SiMe4 adsorbed on Si(110), with one H on each top Si atom (non-dissociative adsorption, θ = 0.80 nm⁻²) was studied in RPBE-D3//r2SCAN+rVV10 (remark: not checked against measurements), where its electronic adsorption energy ΔE_ads, exothermic negative equals -0.30 eV.
the [La(C2H6O7P2)(H2O)6]⁺ cation in water (square antiprismatic, singlet, ligand bound by 2 phosphoryl O, protonated at alcohol O and phosphoryl O ×2; ligand, in any protonation state: 1-hydroxyethane-1,1-diphosphonate) was studied in ωB97M-V/SMD//B3LYP-D4 with no outer waters, where its intrinsic atomic orbital (IAO) charge of the La atom equals 1.70 e, its intrinsic atomic orbital charge on the 1-hydroxyethane-1,1-diphosphonate ligand equals -1.40 e, its average H2O ligand charge (IAO) equals 0.12 e and its q_IAO(most positive H) equals 0.432 e.